{"formula": "α-GaN", "case": "V_N–As_N center, charge 0, spin 1/2, about Cs symmetry, nucleus: Ga with 3 N at 1.95 to 1.97 Å and 1 Ga at 2.61 Å, 3.21 Å from the atom with the most spin", "xc": "HSE06", "remark": "the isotropic part lacks core polarization", "gallium-69 hyperfine parameter along the principal axis of weakest coupling [MHz]": 435, "⁶⁹Ga principal hyperfine coupling constant (second largest in magnitude) [MHz]": 438, "gallium-69 hyperfine parameter along the principal axis of strongest coupling [MHz]": 516}